Computed values

When orthorhombic CdTe (cadmium(II) telluride) in Pbca is calculated with WC, the computed band gap is 0.7 eV. In experiments on CdTe (F-43m), the band gap is 1.47 eV (300 K).
We ran HSEsol on rhombohedral Ru₄Zr₃Sc in R3̄m and found that its computed band gap is 0.0 eV.
We ran HSE12s on the (100) tetragonal AlCuCr surface in P4/nmm (film thickness 8.8 Å) and found that its computed band gap is 0.0 eV.
When the (11-20) surface of Cu3Al in P3m1 (4.0 Å film) is calculated with HSE06, the computed band gap is 0.0 eV.